Simulation summary

DFT-r2SCAN gives an O atom (bonded to 2 In and 1 Zn; 3.62 Å from the defect) at interstitial H (charge -1; as H on metal; nearest metals In at 1.8 Å, In at 2.2 Å, Ga at 3.0 Å, Zn at 3.6 Å and In at 3.7 Å) in a-InGaZnO (In:Ga:Zn = 3:2:1) (remark: such values missed their lab check; a learned potential made the glass; usually not the lowest form at this charge; includes a lasting rearrangement of the glass) a NQCC C_Q for ¹⁷O of 3.87 MHz and a quadrupolar asymmetry of 0.62. HSE06 on r2SCAN geometries gives an O atom (of a hydroxyl; neighbours Ga at 1.91 Å (which has 4 O), Zn at 2.08 Å (4 O), Zn at 2.18 Å (5 O); H at 0.971 Å; 0.97 Å from the defect) at interstitial H (charge -1; as a hydroxyl; nearest metals Ga at 2.4 Å, Zn at 2.6 Å, Zn at 2.7 Å, Zn at 2.8 Å and Zn at 2.8 Å) in a-GaZnO (Ga:Zn = 1:5) (remark: such values missed their lab check; a learned potential made the glass; metals trap two of the electrons, and in HSE06 such forms are almost never as stable as charge +1; includes a lasting rearrangement of the glass) a NQCC C_Q for ¹⁷O of -6.62 MHz and a quadrupolar asymmetry of 0.77. DFT-r2SCAN predicts that an O atom (bonded to 1 In and 3 Zn; 3.28 Å from the defect) at interstitial H (charge -1; as a hydroxyl; nearest metals Zn at 2.4 Å, Zn at 2.4 Å, Zn at 2.4 Å, Zn at 2.4 Å and In at 2.5 Å) in amorphous In-Zn oxide (In:Zn = 1:2) (remark: such values missed their lab check; a learned potential made the glass; it may ionize in a larger cell; metals trap two of the electrons, and in HSE06 such forms are almost never as stable as charge +1; the sign means little, as η is near 1) has a NQCC C_Q for ¹⁷O of 2.47 MHz and a quadrupolar asymmetry of 0.93. HSE06 on r2SCAN geometries predicts that an O atom (bonded to 2 Ga and 1 Zn; 3.51 Å from the defect) at interstitial H (charge -1; as H on metal; nearest metals Ga at 1.6 Å, Ga at 3.3 Å, Ga at 3.4 Å, Ga at 3.5 Å and Ga at 3.5 Å) in a-GaZnO (Ga:Zn = 2:1) (remark: such values missed their lab check; a learned potential made the glass; usually not the lowest form at this charge) has a NQCC C_Q for ¹⁷O of 5.35 MHz. DFT-r2SCAN gives an O atom (bonded to 3 Ga; 2.61 Å from the defect) at an O vacancy holding one H (charge +1; as H on metal; the missing O was bonded to 3 Ga; nearest metals Ga at 1.8 Å, Ga at 1.9 Å, Ga at 2.2 Å, Ga at 3.6 Å and Ga at 3.8 Å) in a-InGaO (In:Ga = 1:5) (remark: such values missed their lab check; a learned potential made the glass) a NQCC C_Q for ¹⁷O of 5.28 MHz and a quadrupolar asymmetry of 0.50. HSE06 on r2SCAN geometries predicts that an O atom (bonded to 2 Ga and 1 Zn at 1.81 to 1.94 Å) (the higher in coupling of 2 such) in a-GaZnO (Ga:Zn = 5:1) (melt-quench model no. 5, without defects) (remark: such values missed their lab check; a learned potential made the glass) has a NQCC C_Q for ¹⁷O of 5.86 MHz. DFT-r2SCAN predicts that an O atom (bonded to 1 In and 2 Ga; 3.77 Å from the defect) at interstitial H (charge +1; as a hydroxyl; nearest metals Ga at 2.3 Å, Ga at 2.7 Å, In at 2.7 Å, Ga at 2.8 Å and Ga at 2.9 Å) in a-InGaO (In:Ga = 1:2) (remark: such values missed their lab check; a learned potential made the glass; includes a lasting rearrangement of the glass) has a NQCC C_Q for ¹⁷O of 6.05 MHz and a quadrupolar asymmetry of 0.09. HSE06 on r2SCAN geometries gives an O atom (bonded to 2 Ga and 1 Zn; 3.91 Å from the defect) at an O vacancy (charge 0; the missing O was bonded to 2 In, 1 Ga and 1 Zn; nearest metals Zn at 1.6 Å, Ga at 1.7 Å, In at 2.4 Å, In at 2.6 Å and In at 3.5 Å) in a-InGaZnO (In:Ga:Zn = 2:3:1) (remark: such values missed their lab check; a learned potential made the glass) a NQCC C_Q for ¹⁷O of 4.36 MHz. HSE06 on r2SCAN geometries gives an O atom (bonded to 3 In at 2.03 to 2.12 Å) in amorphous In-Ga oxide (In:Ga = 2:1) (defect-free, quenched sample 4) (remark: such values missed their lab check; a learned potential made the glass) a NQCC C_Q for ¹⁷O of 5.73 MHz. HSE06 on r2SCAN geometries predicts that an O atom (bonded to 3 In at 2.13 to 2.17 Å) in a-InZnO (In:Zn = 5:1) (melt-quench model no. 6, without defects) (remark: such values missed their lab check; a learned potential made the glass) has a NQCC C_Q for ¹⁷O of 3.24 MHz. DFT-r2SCAN gives an O atom (bonded to 2 Ga and 1 Zn; 2.92 Å from the defect) at an O vacancy (charge 0; the missing O was bonded to 2 Ga and 2 Zn; nearest metals Ga at 1.3 Å, Zn at 1.8 Å, Zn at 2.0 Å, Ga at 2.4 Å and Ga at 3.2 Å) in a-InGaZnO (In:Ga:Zn = 1:2:1) (remark: such values missed their lab check; a learned potential made the glass; includes a lasting rearrangement of the glass) a NQCC C_Q for ¹⁷O of 4.31 MHz and a quadrupolar asymmetry of 0.44. HSE06 on r2SCAN geometries predicts that an O atom (bonded to 2 In and 1 Ga; 3.31 Å from the defect) at an O vacancy with one H 2.2 Å away (charge -1; as H on metal; the missing O was bonded to 4 In; the metals nearest to the vacant site are In at 1.8 Å, In at 2.0 Å, In at 2.4 Å, In at 2.6 Å and In at 3.7 Å) in amorphous In-Ga-Zn oxide (In:Ga:Zn = 3:1:1) (remark: such values missed their lab check; a learned potential made the glass; it may ionize in a larger cell; metals trap two of the electrons, and in HSE06 such forms are almost never as stable as charge +1) has a NQCC C_Q for ¹⁷O of 4.64 MHz. LAK on r2SCAN geometries gives an O atom (bonded to 1 Ga and 2 Zn; 3.22 Å from the defect) at an O vacancy (charge +2; the missing O was bonded to 1 Ga and 2 Zn; nearest metals Zn at 2.4 Å, Ga at 2.4 Å, Zn at 3.0 Å, Zn at 3.2 Å and Zn at 3.5 Å) in a-GaZnO (Ga:Zn = 1:2) (remark: such values missed their lab check; a learned potential made the glass) a NQCC C_Q for ¹⁷O of 4.84 MHz. DFT-r2SCAN predicts that an O atom (neighbours In at 2.12 Å (which has 6 O), In at 2.14 Å (3 O), In at 2.15 Å (6 O); 2.67 Å from the defect) at an O vacancy holding two H (charge 0; as two H on metals; the missing O was bonded to 3 In; nearest metals In at 2.2 Å, In at 2.3 Å, In at 2.4 Å, In at 3.2 Å and In at 3.2 Å) in non-crystalline In2O3 (remark: such values missed their lab check; a learned potential made the glass) has a NQCC C_Q for ¹⁷O of 4.02 MHz and a quadrupolar asymmetry of 0.71. HSE06 on r2SCAN geometries predicts that an O atom (bonded to 2 Ga; to 3 Ga without the defect; 2.41 Å from the defect) at an O vacancy (charge +2; the missing O was bonded to 3 Ga; nearest metals Ga at 1.4 Å, Ga at 2.0 Å, Ga at 2.3 Å, Ga at 2.7 Å and Ga at 3.3 Å) in non-crystalline Ga2O3 (remark: such values missed their lab check; a learned potential made the glass) has a NQCC C_Q for ¹⁷O of -5.41 MHz. DFT-r2SCAN gives an O atom (bonded to 1 In and 3 Zn at 1.96 to 2.12 Å) (the higher in coupling of 2 such) in amorphous In-Zn oxide (In:Zn = 2:1) (defect-free, quenched sample 7) (remark: such values missed their lab check; a learned potential made the glass; the sign means little, as η is near 1) a NQCC C_Q for ¹⁷O of 2.43 MHz and a quadrupolar asymmetry of 0.99.